Al₁₀ZnO₁₆ (space group R3m), Alᵢ, in the growth that favours it most by r²SCAN with HSE06 band edges (remark: further charges may be stable) -> formation energy with Fermi level in mid gap -0.12 eV
In₂Ag₂Se₃S (space group C2), N_S, in the growth that favours it most by r²SCAN+rVV10 with HSE06 band edges -> formation energy with Fermi level in mid gap 3.41 eV
CsOH (space group Pnma), S_O, in the growth that favours it most by r²SCAN with HSE06 band edges (remark: further charges may be stable) -> formation energy with Fermi level in mid gap 0.87 eV
Ca2Bi2Se5 (space group P-3m1), La on Ca's site, in the growth that favours it most by r²SCAN+rVV10 with HSE06 band edges -> formation energy with Fermi level in mid gap 0.24 eV